First-principles data

MnSn3O [Pm-3m]; HSE06; formation energy per atom -0.06 eV atom⁻¹
SnRu2MnSc2 [P-3m1]; r2SCAN+rVV10; mean density of states in a window of roughly ±0.2 eV centred on E_F 0.251 states/eV per atom; DOS spin polarization near E_F -27.08 %; maximum spin magnetic moment on a single atom 3.723 μB
SnPt2Ti2Si [R3m]; PBEsol; incompressibility 163 GPa
Zr4GaZnC2 [P-6m2]; PET-OMAD-S (machine-learned potential); cell volume per atom 16.5 A^3/atom
TlTeH [P-1], biaxially strained by +1.6% in the (100) plane, cell otherwise fixed; rVV10 (remark: without LO-TO splitting); maximum zone-center phonon frequency (no LO-TO splitting) 4210 cm-1
SnMoO4 [P213], biaxial ε_∥ = -1.5%, (001) plane; mTASK; calculated smallest valence-to-conduction band gap at the same k-point 3.602 eV
AlGaN2 [Pmn21], biaxial ε_∥ = -1.5%, (001) plane; LDA; calculated smallest valence-to-conduction band gap at the same k-point 3.135 eV
GaZnTiTa [I-4m2]; PBEsol; min. optical phonon freq. at Γ (imag. as negative) 142.9 cm-1; phonon-limited basal-plane resistivity at 300 K 16.46 uOhm cm; phonon contribution to the c-axis resistivity at 300 K 50.52 uOhm cm; electron-phonon mass enhancement parameter λ 0.466; electron mean free path at 300 K 6.155 nm
PbBeGe2P4 [I-4], lattice fixed to that of BeCdGe2P4; r2SCAN; min. optical phonon freq. at Γ (imag. as negative) 29.09 cm-1
InCu4La [F-43m], biaxial ε_∥ = +2%, (001) plane; r2SCAN; mass per unit volume 8.311 g/cm^3; average distance from each atom to its closest neighbor 2.704 Å; shortest La–neighbor distance in the first coordination shell 3.044 Å; distance from lanthanum to the furthest atom in its first coordination sphere 3.207 Å; out-of-plane strain normal to (001) -2.227 %
GaAl5P6 [P-4m2], at 4 GPa; r2SCAN (remark: without LO-TO splitting); maximum zone-center phonon frequency (no LO-TO splitting) 511 cm-1
WV2S2Se4 [Cm]; PBEsol; magnetic moment 0.13 μ_B/atom
AlKS2 [C2/c]; HSE06+BSE; real part of the complex refractive index at 589 nm with excitonic effects 2.092
MoCl6 [P-31m]; rVV10 (remark: without LO-TO splitting); maximum zone-center phonon frequency (no LO-TO splitting) 365 cm-1
La2Mn2O3S2 [I4/mmm]; PBEsol (remark: doubtful: the gap is so narrow that the bands may be crossed or inverted); calculated smallest valence-to-conduction band gap at the same k-point 0.226 eV
SnZrS3Te [P3m1]; optB88-vdW (remark: without LO-TO splitting); maximum zone-center phonon frequency (no LO-TO splitting) 318 cm-1
LuNaO2 [P63/mmc]; DSH; calculated smallest valence-to-conduction band gap at the same k-point 7.095 eV
TaNb3Se2 [P4mm]; optB88-vdW; calculated band gap E_g 0.00 eV
Al3GaAs3Sb [Cm], biaxial ε_∥ = -1.5%, (100) plane; HSE06 (remark: without LO-TO splitting); maximum zone-center phonon frequency (no LO-TO splitting) 370 cm-1
WC-type ZrS [P-6m2]; RPA@r2SCAN; formation energy per atom -1.91 eV atom⁻¹
VTa2HfC3 [R3m]; r2SCAN; mean density of states in a window of roughly ±0.2 eV centred on E_F 0.625 states/eV per atom
PtLaAg [P4/nmm], lattice fixed to that of MgLaPt; r2SCAN; phonon-limited basal-plane resistivity at 300 K 17.63 uOhm cm; phonon contribution to the c-axis resistivity at 300 K 22.09 uOhm cm; electron-phonon mass enhancement parameter λ 0.299; electron mean free path at 300 K 9.848 nm
wolframite-type MoNiO4, biaxial ε_∥ = -2%, (001) plane; PBEsol+U (remark: not the ground state); magnetic moment 0.33 μ_B/atom
Al4V2Hf [I4/mmm]; PET-OMAD-S (machine-learned potential); cell volume per atom 15.4 A^3/atom
BeO [P42/mnm], biaxial ε_∥ = +1.5%, (110) plane; PBEsol; min. optical phonon freq. at Γ (imag. as negative) 185.5 cm-1; mean clamped-ion dielectric constant 3.058; polarization-averaged long-wavelength refractive index 1.749 [observed: unstrained BeO (hexagonal, P63mc): refractive index 1.72 (at 589 nm); unstrained BeO (wurtzite, P63mc): electronic permittivity 2.95]
Zn2Cu3Mo [P4/mmm]; HSE06; mean density of states in a window of roughly ±0.2 eV centred on E_F 0.347 states/eV per atom
CrB-type ScSi, uniaxial [010] strain of -1%; HSE06; min. optical phonon freq. at Γ (imag. as negative) 195.2 cm-1
AlZn2RbS4 [I-42m]; vdW-DF-cx; average electron effective mass 0.19 m0
CdPb2Se2Te [P-3m1]; r2SCAN-L; m_h* (harmonic average over directions) 0.565 m0
CsClF [I4/mmm]; r2SCAN; cell volume per atom 28.7 A^3/atom
In2LuAlS6 [R3], on the lattice of Y2LuAlS6; r2SCAN; average distance from each atom to its closest neighbor 2.534 Å; ⟨d⟩ from the In site to its 6 NNs 2.698 Å
PbSn6Si3 [R3m]; PBEsol; cell volume per atom 30.6 A^3/atom